DFT results

Formula	Symmetry	System	Functional	Remark	Result
monoclinic Al5Ni	C2/m, No. 12	aluminum-site germanium (GeAl) (site 1 of 3), +4.5% biaxial strain in the (001) plane (cubic {111}), 20% Ge substitution	DFT (r2SCAN)	-	density of states within about 0.4 eV of the Fermi level 0.402 states/eV per atom
orthorhombic ordered Zr0.5Ti0.5Si	Pmc21, No. 26	silicon-site aluminum (AlSi) (next to 2 Si, 3 Ti and 4 Zr), site fraction 1/16	DFT (PBEsol)	-	density of states within about 0.4 eV of the Fermi level 0.385 states/eV per atom
orthorhombic TaSi4C5	Imm2, No. 44	silicon-site phosphorus (PSi) (site 2 of 2), P doping level: 12.5%	DFT (PBEsol)	-	density of states within about 0.4 eV of the Fermi level 0.229 states/eV per atom
Sn2Si3C2Ge3	Cm	Sb substituting for Sn (4-fold site), 1 in 6	DFT (r2SCAN)	doubtful: this method may have relaxed the cell to another structure than the given one	density of states within about 0.4 eV of the Fermi level 0.137 states/eV per atom
trigonal RuVTiC	P-3m1, No. 164	neutral carbon vacancy defect (Va_C) (next to 6 V), calculated in a cell of 32 atoms	DFT-LDA	-	density of states within about 0.4 eV of the Fermi level 0.766 states/eV per atom
HfWO4	Pc	-	DFT-LDA	-	density of states within about 0.4 eV of the Fermi level 0.357 states/eV per atom
orthorhombic MoSn3O8	Immm, No. 71	-	LAK	-	density of states within about 0.4 eV of the Fermi level 0.230 states/eV per atom
orthorhombic ordered W0.75Mo0.25Si2	Pmmm, No. 47	-	rev-vdW-DF2	-	density of states within about 0.4 eV of the Fermi level 0.139 states/eV per atom
NbWS3Se	P3m1	Bi substituting for Nb, 1 in 4	AM05	-	density of states within about 0.4 eV of the Fermi level 0.283 states/eV per atom
trigonal Al6AgCo3Ru2	P-3m1, No. 164	aluminum-site cadmium (CdAl) (next to 3 Ag, 6 Al, 4 Co and 1 Ru), Cd doping level: 16.7%	DFT (PBE)	-	density of states within about 0.4 eV of the Fermi level 0.595 states/eV per atom; spin polarisation near the Fermi level -11.14 %; net spin moment of the cell 0.834 μB; largest spin moment on one atom 0.736 μB
LaYNi2C4	Pmm2	-	DFT (PBEsol)	-	density of states within about 0.4 eV of the Fermi level 0.380 states/eV per atom
rhombohedral Pd3Pb2As	R-3m, No. 166	neutral palladium-on-lead antisite defect (PdPb), calculated in a cell of 24 atoms	r2SCAN+rVV10	-	density of states within about 0.4 eV of the Fermi level 0.379 states/eV per atom
hexagonal SbNbS4	P-6m2, No. 187	-	PBE+D3(BJ)	-	density of states within about 0.4 eV of the Fermi level 0.544 states/eV per atom
cubic Cr3Si	Pm-3n, No. 223	-	r2SCAN+rVV10	-	density of states within about 0.4 eV of the Fermi level 0.642 states/eV per atom
orthorhombic Zr2Hf5N7	Immm, No. 71	hafnium-site tantalum (TaHf) (site 3 of 3), Ta doping level: 10%	DFT-LDA	-	density of states within about 0.4 eV of the Fermi level 0.312 states/eV per atom
VSe2	-	vanadium-site niobium (Nb_V) in a sheet, with 25% niobium and +1.5% equibiaxial strain in the sheet plane	DFT (PBE)	not the ground state	density of states within about 0.4 eV of the Fermi level 0.534 states/eV per atom; spin polarisation near the Fermi level 6.52 %
trigonal Sn3Ge2Si	P3m1, No. 156	-	vdW-DF-cx	doubtful	density of states within about 0.4 eV of the Fermi level 0.075 states/eV per atom
trigonal TiTa2Hf2Se10	P3m1, No. 156	neutral selenium vacancy defect (VSe) (site 4 of 10), calculated in a cell of 45 atoms	rev-vdW-DF2	-	density of states within about 0.4 eV of the Fermi level 0.423 states/eV per atom
orthorhombic Al4WTi	Amm2, No. 38	-	DFT (PBE)	-	density of states within about 0.4 eV of the Fermi level 0.578 states/eV per atom
trigonal ordered Sn0.5Ge0.5	P-3m1, No. 164	neutral germanium vacancy defect (VGe) (next to 1 Ge and 3 Sn), calculated in a cell of 32 atoms	DFT (PBEsol)	-	density of states within about 0.4 eV of the Fermi level 0.231 states/eV per atom
cubic Sc3ThAs4	Pm-3m, No. 221	neutral scandium-on-thorium antisite defect (ScTh), calculated in a cell of 32 atoms	r2SCAN+rVV10	-	density of states within about 0.4 eV of the Fermi level 0.244 states/eV per atom
Zr2TaCo2Si3	Cmc21	neutral Ta vacancy, 48-atom cell	r2SCAN+rVV10	-	density of states within about 0.4 eV of the Fermi level 0.626 states/eV per atom
monoclinic ordered ZrAs1.5P0.5	Pm, No. 6	zirconium-site hafnium (HfZr) (site 4 of 4), Hf doping level: 25%	DFT (PBEsol)	-	density of states within about 0.4 eV of the Fermi level 0.185 states/eV per atom
orthorhombic Al12NbTa2Ti	Pmmm, No. 47	tantalum-site scandium (ScTa), site fraction 1/4	DFT (PBEsol)	-	density of states within about 0.4 eV of the Fermi level 0.297 states/eV per atom